{"formula": "amorphous InGaZnO4", "case": "14 non-hydroxyl O atoms (those within 4 Å of the defect) at interstitial H (charge +1; as a hydroxyl; nearest metals In at 2.5 Å, In at 2.7 Å, Ga at 2.7 Å, Ga at 2.9 Å and In at 3.1 Å)", "xc": "r2SCAN", "remark": "not checked against measurements; a learned potential made the glass; without the cell's charged background, about 0.2 eV higher per unit of positive charge", "mean initial-state O 1s binding-energy shift (relative to the same atoms without the defect) [eV]": 0.06}